We ran PBEsol on a neutral Kr interstitial in Ir2Al3 (P-3m1) (45-atom cell, Al-rich) and found that its E_form is 3.9 eV. We ran revTPSS on the point defect Al_Ge in W3MoGe2Si6 (C2/m, #12) (x_Al = 25%) and found that its average DOS within approximately ±0.4 eV of the Fermi level is 0.202 states/eV per atom. We ran EAM (force field) on the (100) surface of Pt2NiCu3 (C2/m) (15.6 Å film) and found that its E_surf is 2.5 J m⁻². We ran HSE06 on the (0 0 1) surface plane of KAu3Sn3 (Pmmn, #59) (9.3 Å thick film) and found that its workfunction is 4.3 eV. When the neutral point defect Cl_i in SnClBr (Pnma, #62) (24 atoms per supercell) is calculated with DD-r2SCANH (remark: doubtful), the calculated largest spacing between adjacent energy levels near the Fermi level is 1.656 eV, the total spin moment m_s of the cell is 0.000 μ_B and the highest spin moment of any atom is 0.000 μ_B. When the neutral point defect Cd_Zn (site 3 of 3) in Cd3Hg2Zn3S8 (P3m1, #156) (48 atoms per supercell) is calculated with HSE06, the avg. 1NN radial relaxation around the defect (+ outward, − inward) is 0.149 Å and the greatest distance moved by any host atom is 0.155 Å. When MgSc7Rh2Ag6 (I4mm, #107) is calculated with LDA, the E_form is -0.5 eV per atom. We ran B3PW91 on the neutral point defect H_i in CsCdVCl6 (P312, #149) (27 atoms per supercell) and found that its calculated energy of the lowest unoccupied state relative to the highest occupied state is 0.727 eV, its total spin moment m_s of the cell is 7 μ_B and its highest spin moment of any atom is 2.620 μ_B. We ran PBEsol on MnPd3Al4 (P4/mmm, #123) (remark: without LO-TO splitting) and found that its top zone-centre optical mode is 326 cm⁻¹. When the neutral point defect Ar_i in CaMgCu (Pbcm, #57) (24-atom supercell, referenced to the pure elements) is calculated with PET-OMat-S (machine-learned potential), the E_form is 1.8 eV. When the neutral point defect Li_i in RbCl2F (P4/mmm, #123) (32 atoms per supercell) is calculated with r2SCAN+rVV10, the calculated largest spacing between adjacent energy levels near the Fermi level is 1.384 eV and the calculated energy of the lowest unoccupied state relative to the highest occupied state is 1.384 eV. When Ti2CuH2 (I4/mmm, #139) is calculated with r2SCAN, the mean atomic volume is 10 A^3/atom. When the (101) surface of HfPd4Zn5 (P4/mmm) (12.1 Å film) is calculated with r2SCAN, the workfunction is 4.3 eV. We ran PBEsol on the (10-11) surface plane of PtAg2 (P-3m1, #164) (11.4 Å thick film) and found that its average DOS within approximately ±0.2 eV of the Fermi level is 0.395 states/eV per atom. When Co2Ni5Pt3Cu6 (P1, #1) is calculated with HSE06, the net magnetization is 0.6 μ_B/atom. We ran r2SCAN+D3(BJ)-ATM on the (1 0 0) surface plane of GaAl2BN4 (I-4, #82) (6.3 Å thick film) (remark: doubtful: a missing or small moment may come from starting with too little spin, or none) and found that its E_surf is 5.2 J m⁻².